Within r²SCAN+U+rVV10 shifted to the HSE06 gap, CoFeBr6 (C2/m) is found to have a refractive index n (λ → ∞) of 2.90, a high-frequency dielectric constant ε_∞ of 8.42, an optical constant n at 589 nm of 2.57, a zero-frequency electronic birefringence Δn(0) of 0.529, a birefringence at a wavelength of 589 nm of 0.506 and a direct-transition absorption onset at α = 1 × 10⁴ cm⁻¹ of 0.51 eV.